Simulation summary

r2SCAN run on beta-Si₃N₄, P dopant on a Si site, charge -1, P relaxed off the site, like an interstitial beside a vacancy finished: on-site IFC of P (softest axis) = 19.4 eV/Å², intermediate principal value of the onsite force-constant tensor Φ_ii of the phosphorus atom = 22.3 eV/Å², on-site force constant of P along the stiffest direction = 32.3 eV/Å²
r2SCAN run on sapphire (Al₂O₃), P dopant on an O site, charge +5, P relaxed off the site, like an interstitial beside a vacancy finished: on-site IFC of P (softest axis) = 6.6 eV/Å², intermediate principal value of the onsite force-constant tensor Φ_ii of the phosphorus atom = 38.7 eV/Å², on-site force constant of P along the stiffest direction = 51.7 eV/Å²